Simulation summary

formula, case, theory, remark, result
Ga-Zn-O in the amorphous phase (Ga:Zn at. ratio 1:1), "Ga atom (bonded to 4 O at 1.80 to 1.90 Å), defect-free, melt-quenched sample 2", r2SCAN meta-GGA, such values missed their lab check; a learned potential made the glass, ⁷¹Ga quadrupole coupling C_Q (eQV_zz/h) 14.5 MHz; asymmetry parameter η of the electric field gradient tensor 0.65
"amorphous multicomponent oxide with In, Ga and Zn cations in a mole ratio of 2:1:2", "Ga atom (bonded to 4 O; to 5 O without the defect; 3.30 Å from the defect) at an O vacancy holding one H (charge +1; as H on metal; the missing O was bonded to 1 In, 1 Ga and 2 Zn; nearest metals Zn at 2.0 Å, Zn at 2.0 Å, Ga at 2.2 Å, In at 2.9 Å and Zn at 3.1 Å)", LAK on r2SCAN geometries, such values missed their lab check; a learned potential made the glass; includes a lasting rearrangement of the glass, ⁷¹Ga quadrupole coupling C_Q (eQV_zz/h) 20.3 MHz
In-Ga-O in the amorphous phase (In:Ga at. ratio 1:2), "Ga atom (bonded to 5 O; 3.62 Å from the defect) at interstitial H (charge -1; as a hydroxyl; nearest metals In at 2.6 Å, In at 2.7 Å, Ga at 2.9 Å, Ga at 3.0 Å and Ga at 3.2 Å)", HSE06 on r2SCAN geometries, "such values missed their lab check; a learned potential made the glass; metals trap two of the electrons, and in HSE06 such forms are almost never as stable as charge +1; includes a lasting rearrangement of the glass", ⁷¹Ga quadrupole coupling C_Q (eQV_zz/h) 18.3 MHz
Ga-Zn-O in the amorphous phase (Ga:Zn at. ratio 2:1), "Ga atom (bonded to 4 O; 2.64 Å from the defect) at an O vacancy (charge +2; the missing O was bonded to 2 Ga and 2 Zn; nearest metals Ga at 1.8 Å, Zn at 2.3 Å, Zn at 2.6 Å, Ga at 2.6 Å and Zn at 3.0 Å)", LAK on r2SCAN geometries, such values missed their lab check; a learned potential made the glass; includes a lasting rearrangement of the glass, ⁷¹Ga quadrupole coupling C_Q (eQV_zz/h) 11.6 MHz
Ga2O3 with an amorphous structure, "Ga atom (bonded to 4 O and 1 H; to 4 O without the defect; 1.93 Å from the defect) at an O vacancy holding one H (charge -1; as H on metal; the missing O was bonded to 3 Ga; nearest metals Ga at 1.3 Å, Ga at 1.8 Å, Ga at 2.5 Å, Ga at 3.0 Å and Ga at 3.1 Å)", r2SCAN meta-GGA, "such values missed their lab check; a learned potential made the glass; metals trap two of the electrons, and in HSE06 such forms are almost never as stable as charge +1", ⁷¹Ga quadrupole coupling C_Q (eQV_zz/h) 18.4 MHz; asymmetry parameter η of the electric field gradient tensor 0.21
non-crystalline InGaZnO4 formed by cooling at 3 kelvin per picosecond, "Ga atom (bonded to 4 O; 3.61 Å from the defect) at an O vacancy (charge 0; the missing O was bonded to 3 In; nearest metals In at 1.7 Å, In at 2.1 Å, In at 2.4 Å, Ga at 2.9 Å and Ga at 3.5 Å)", LAK on r2SCAN geometries, such values missed their lab check; a learned potential made the glass, ⁷¹Ga quadrupole coupling C_Q (eQV_zz/h) 12.1 MHz
amorphous In-Ga-Zn oxide (In:Ga:Zn = 4:2:3), "Ga atom (bonded to 4 O at 1.82 to 1.85 Å), defect-free, quenched sample 1", r2SCAN with semicore states, such values missed their lab check; a learned potential made the glass, ⁷¹Ga quadrupole coupling C_Q (eQV_zz/h) -8.2 MHz
"amorphous multicomponent oxide with In, Ga and Zn cations in a mole ratio of 1:3:2", "Ga atom (bonded to 5 O; 3.51 Å from the defect) at an O vacancy (charge +2; the missing O was bonded to 2 In and 1 Zn; nearest metals In at 2.2 Å, In at 2.5 Å, Zn at 2.7 Å, Ga at 3.4 Å and Ga at 3.5 Å)", HSE06 on r2SCAN geometries, such values missed their lab check; a learned potential made the glass; includes a lasting rearrangement of the glass, ⁷¹Ga quadrupole coupling C_Q (eQV_zz/h) -10.2 MHz
"amorphous multicomponent oxide with In, Ga and Zn cations in a mole ratio of 4:1:1", "Ga atom (bonded to 4 O; 3.09 Å from the defect) at interstitial H (charge -1; as H on metal; nearest metals Zn at 1.7 Å, Ga at 1.7 Å, Zn at 2.3 Å, Zn at 2.7 Å and Ga at 3.1 Å)", HSE06 on r2SCAN geometries, such values missed their lab check; a learned potential made the glass; usually not the lowest form at this charge, ⁷¹Ga quadrupole coupling C_Q (eQV_zz/h) 14.8 MHz
Ga-Zn-O in the amorphous phase (Ga:Zn at. ratio 5:1), "Ga atom (bonded to 4 O; 3.50 Å from the defect) at interstitial H (charge -1; as a hydroxyl; nearest metals Ga at 2.3 Å, Ga at 2.4 Å, Ga at 2.4 Å, Ga at 2.9 Å and Ga at 3.0 Å)", LAK on r2SCAN geometries, "such values missed their lab check; a learned potential made the glass; metals trap two of the electrons, and in HSE06 such forms are almost never as stable as charge +1", ⁷¹Ga quadrupole coupling C_Q (eQV_zz/h) 33.9 MHz
amorphous In-Ga-Zn oxide (In:Ga:Zn = 3:1:1), "Ga atom (bonded to 4 O; 3.84 Å from the defect) at interstitial H (charge -1; as H on metal; nearest metals In at 1.8 Å, In at 2.2 Å, Ga at 2.6 Å, In at 2.8 Å and In at 3.4 Å)", HSE06 on r2SCAN geometries, such values missed their lab check; a learned potential made the glass; usually not the lowest form at this charge; includes a lasting rearrangement of the glass, ⁷¹Ga quadrupole coupling C_Q (eQV_zz/h) 20.0 MHz
In-Ga-O in the amorphous phase (In:Ga at. ratio 3:1), "Ga atom (bonded to 6 O; to 5 O without the defect; 3.97 Å from the defect) at an O vacancy holding one H (charge -1; as H on metal; the missing O was bonded to 3 In and 1 Ga; nearest metals In at 2.1 Å, Ga at 2.2 Å, In at 2.5 Å, In at 2.7 Å and In at 3.7 Å)", r2SCAN meta-GGA, "such values missed their lab check; a learned potential made the glass; it may ionize in a larger cell; metals trap two of the electrons, and in HSE06 such forms are almost never as stable as charge +1", ⁷¹Ga quadrupole coupling C_Q (eQV_zz/h) 5.3 MHz; asymmetry parameter η of the electric field gradient tensor 0.71
In-Ga-O in the amorphous phase (In:Ga at. ratio 1:5), "Ga atom (bonded to 4 O; 3.89 Å from the defect) at an O vacancy holding one H (charge +1; as H on metal; the missing O was bonded to 3 Ga; nearest metals Ga at 2.0 Å, Ga at 2.2 Å, Ga at 2.7 Å, Ga at 3.0 Å and Ga at 3.3 Å)", HSE06 on r2SCAN geometries, such values missed their lab check; a learned potential made the glass; includes a lasting rearrangement of the glass, ⁷¹Ga quadrupole coupling C_Q (eQV_zz/h) 19.5 MHz
"amorphous multicomponent oxide with In, Ga and Zn cations in a mole ratio of 2:3:1", "Ga atom (bonded to 5 O; 2.87 Å from the defect) at an O vacancy holding two H (charge +2; as one H on metal and a hydroxyl; the missing O was bonded to 1 In and 2 Ga; nearest metals Ga at 2.0 Å, In at 2.0 Å, Ga at 2.5 Å, Zn at 3.5 Å and Ga at 3.5 Å)", HSE06 on r2SCAN geometries, such values missed their lab check; a learned potential made the glass, ⁷¹Ga quadrupole coupling C_Q (eQV_zz/h) -25.0 MHz
"amorphous multicomponent oxide with In, Ga and Zn cations in a mole ratio of 1:1:2", "Ga atom (bonded to 4 O at 1.82 to 1.91 Å) (the higher in coupling of 2 such), defect-free, melt-quenched sample 1", LAK on r2SCAN geometries, such values missed their lab check; a learned potential made the glass, ⁷¹Ga quadrupole coupling C_Q (eQV_zz/h) 22.1 MHz
"amorphous multicomponent oxide with In, Ga and Zn cations in a mole ratio of 1:4:1", "Ga atom (neighbours O at 1.79, 1.83, 1.88 and 1.90 Å; nearest metal Ga at 2.91 Å; 2.97 Å from the defect) at interstitial H (charge +1; as a hydroxyl; nearest metals Ga at 2.4 Å, Ga at 2.6 Å, In at 2.6 Å, Ga at 2.8 Å and Ga at 2.9 Å)", r2SCAN meta-GGA, such values missed their lab check; a learned potential made the glass; includes a lasting rearrangement of the glass, ⁷¹Ga quadrupole coupling C_Q (eQV_zz/h) 21.8 MHz; asymmetry parameter η of the electric field gradient tensor 0.28
"amorphous multicomponent oxide with In, Ga and Zn cations in a mole ratio of 1:2:1", "Ga atom (bonded to 4 O; 3.69 Å from the defect) at an O vacancy holding one H (charge -1; as H on metal; the missing O was bonded to 3 In and 1 Ga; nearest metals Ga at 2.3 Å, In at 2.3 Å, In at 2.4 Å, In at 2.5 Å and Zn at 3.1 Å)", r2SCAN meta-GGA, "such values missed their lab check; a learned potential made the glass; it may ionize in a larger cell; metals trap two of the electrons, and in HSE06 such forms are almost never as stable as charge +1; includes a lasting rearrangement of the glass", ⁷¹Ga quadrupole coupling C_Q (eQV_zz/h) 16.1 MHz; asymmetry parameter η of the electric field gradient tensor 0.22
"amorphous multicomponent oxide with In, Ga and Zn cations in a mole ratio of 1:3:6", "Ga atom (bonded to 4 O; 3.93 Å from the defect) at an O vacancy (charge 0; the missing O was bonded to 2 In, 1 Ga and 1 Zn; nearest metals Zn at 1.8 Å, In at 1.8 Å, Ga at 2.3 Å, In at 2.6 Å and Zn at 3.3 Å)", LAK on r2SCAN geometries, such values missed their lab check; a learned potential made the glass; it may ionize in a larger cell, ⁷¹Ga quadrupole coupling C_Q (eQV_zz/h) 18.0 MHz
"amorphous multicomponent oxide with In, Ga and Zn cations in a mole ratio of 3:2:1", "Ga atom (bonded to 4 O; 3.47 Å from the defect) at interstitial H (charge -1; as a hydroxyl; nearest metals Zn at 2.3 Å, Ga at 2.5 Å, In at 2.7 Å, In at 2.7 Å and In at 2.7 Å)", LAK on r2SCAN geometries, "such values missed their lab check; a learned potential made the glass; it may ionize in a larger cell; metals trap two of the electrons, and in HSE06 such forms are almost never as stable as charge +1; includes a lasting rearrangement of the glass", ⁷¹Ga quadrupole coupling C_Q (eQV_zz/h) -15.3 MHz
"amorphous multicomponent oxide with In, Ga and Zn cations in a mole ratio of 1:1:4", "Ga atom (bonded to 4 O at 1.78 to 1.87 Å), defect-free, melt-quenched sample 4", r2SCAN meta-GGA, such values missed their lab check; a learned potential made the glass, ⁷¹Ga quadrupole coupling C_Q (eQV_zz/h) -16.9 MHz; asymmetry parameter η of the electric field gradient tensor 0.62
"amorphous multicomponent oxide with In, Ga and Zn cations in a mole ratio of 2:1:1", "Ga atom (bonded to 4 O; 3.77 Å from the defect) at interstitial H (charge -1; as a hydroxyl; nearest metals Zn at 2.5 Å, Zn at 2.6 Å, In at 2.6 Å, In at 2.8 Å and Ga at 2.8 Å)", r2SCAN meta-GGA, "such values missed their lab check; a learned potential made the glass; metals trap two of the electrons, and in HSE06 such forms are almost never as stable as charge +1; includes a lasting rearrangement of the glass", ⁷¹Ga quadrupole coupling C_Q (eQV_zz/h) 11.5 MHz; asymmetry parameter η of the electric field gradient tensor 0.79
"amorphous multicomponent oxide with In, Ga and Zn cations in a mole ratio of 3:1:2", "Ga atom (bonded to 4 O; 3.46 Å from the defect) at an O vacancy holding one H (charge +1; as H on metal; the missing O was bonded to 3 In; nearest metals In at 2.0 Å, In at 2.0 Å, In at 2.2 Å, Ga at 3.5 Å and Zn at 3.7 Å)", HSE06 on r2SCAN geometries, such values missed their lab check; a learned potential made the glass, ⁷¹Ga quadrupole coupling C_Q (eQV_zz/h) -13.1 MHz
In-Ga-O in the amorphous phase (In:Ga at. ratio 2:1), "Ga atom (bonded to 4 O; 2.63 Å from the defect) at interstitial H (charge -1; as H on metal; nearest metals Ga at 1.5 Å, Ga at 2.6 Å, Ga at 2.9 Å, In at 2.9 Å and In at 3.3 Å)", HSE06 on r2SCAN geometries, such values missed their lab check; a learned potential made the glass; usually not the lowest form at this charge; includes a lasting rearrangement of the glass, ⁷¹Ga quadrupole coupling C_Q (eQV_zz/h) 13.8 MHz